trigonal Ta2NbTe2Se4 in #156 by r²SCAN+rVV10 → Drude plasma frequency 1.63 eV, root-mean-square Fermi velocity 2.47 ×10⁵ m/s, resistivity–mean free path product (ρλ) 50.4 ×10⁻¹⁶ Ω m², plasma frequency along the direction where it is lowest 0.01 eV, maximum plasma frequency 1.99 eV, best-axis ρλ 33.6 ×10⁻¹⁶ Ω m²
monoclinic Y2B5 (yttrium boride) in #15 by DFT-r2SCAN → formation energy from the elements -0.66 eV per atom
triclinic Ag2S2O7 in #2 by DFT-HSE06 → calculated electronic band gap 4.20 eV
K3H2I3 in C2/m by r²SCAN+rVV10 → calculated lowest direct energy gap with spin–orbit effects 4.55 eV